Simulation summary

[TASK on r²SCAN geometries] monoclinic β-Ga2O3 (C2/m) with 8.33% of the Ga atoms replaced by Ta (3.2×10²¹ cm⁻³), periodic array of neutral dopants, site beside 6 O, at the undoped r2SCAN lattice, no spin-orbit coupling (remark: not checked against measurements; dopant states pin the Fermi level, so the carrier count is an estimate): mean energy of the second-lowest majority-spin Ta d level in the conduction band (above the valence band edge) = 5.57 eV, bottom of the second-lowest majority-spin Ta d level in the conduction band (above the valence band edge) = 5.18 eV, top of the second-lowest majority-spin Ta d level in the conduction band (above the valence band edge) = 6.06 eV, filling of the second-lowest majority-spin Ta d level in the conduction band = 38 %, share on Ta of the second-lowest majority-spin Ta d level in the conduction band = 73 %